Within r²SCAN, the (100) surface of La5Ge2C2 (space group Pbam) (ending in La over La and GeC) is found to have a surface energy per unit area of 0.71 J/m^2. Within r²SCAN, the (3 1 0) facet of yttrium zirconium nitride YZr4N4 (space group I4/m, no. 87) (outermost layer YZr4N4, subsurface YZr4N4) is found to have a surface energy per unit area of 1.46 J/m^2. Within r²SCAN, the (10-11) facet of titanium oxide Ti3O2 (space group R-3c, no. 167) (outermost layer Ti, subsurface O, Ti and O) is found to have a surface energy per unit area of 1.89 J/m^2. The (0 0 1) facet of Sc2SbSe (space group Pnma, no. 62) (outermost layer Sc, subsurface Sb) was studied in r²SCAN, where its surface energy per unit area equals 1.34 J/m^2. Within r²SCAN+U, the (3 1 -1) facet of calcium vanadium oxide Ca2V3O8 (space group C2/m, no. 12) (outermost layer 2 O, subsurface VO) is found to have a surface energy per unit area of 0.67 J/m^2. The (0 0 1) facet of BaCoTeO6 (space group C2, no. 5) (outermost layer half a plane of Ba, subsurface 3 O) was studied in r²SCAN+U, where its surface energy per unit area equals 0.90 J/m^2. Within r²SCAN+U, the (0 1 0) facet of βII-Li2MnSiO4 (outermost layer Li2O2, subsurface MnSiO) is found to have a surface energy per unit area of 0.57 J/m^2. The (0 0 1) facet of C12H36AgBiI12N4 (space group P-1, no. 2) (outermost layer I, subsurface I and H) was studied in r²SCAN+rVV10, where its surface energy per unit area equals 0.17 J/m^2. The (0 0 1) facet of γ-BaP2O6 (outermost layer O, subsurface P) was studied in r²SCAN, where its surface energy per unit area equals 0.47 J/m^2. Within r²SCAN+U, the (1 0 0) facet of indium titanium oxide In2TiO3 (space group Pnma, no. 62) (outermost layer O, subsurface O and In) is found to have a surface energy per unit area of 0.33 J/m^2. Within r²SCAN, the (10-10) surface of La3BeAlS7 (space group P63) (ending in half a plane of Al over S) is found to have a surface energy per unit area of 0.70 J/m^2. The (1 2 1) facet of Co4Ga intermetallic (space group I4/m, no. 87) (outermost layer Co4Ga, subsurface Co4Ga) was studied in r²SCAN, where its surface energy per unit area equals 1.89 J/m^2. Within r²SCAN, the (0001) facet of scandium tungsten oxide Sc6WO12 (space group R-3, no. 148) (outermost layer 3 O, subsurface 3 O and 3 Sc) is found to have a surface energy per unit area of 0.90 J/m^2. The (1 0 1) facet of Co2Pt3 intermetallic (space group I4/mmm, no. 139) (outermost layer Co, subsurface Pt) was studied in r²SCAN, where its surface energy per unit area equals 2.13 J/m^2. Within r²SCAN+rVV10, the (0 1 0) facet of Sn2P2Se6 (space group P21/c, no. 14) (outermost layer Se, subsurface half a plane of Se and Sn) is found to have a surface energy per unit area of 0.26 J/m^2. Within r²SCAN, the (1 2 0) facet of orthorhombic CoSe2 (space group Pnnm, no. 58) (outermost layer half a plane of Co, subsurface 2 Se) is found to have a surface energy per unit area of 0.51 J/m^2.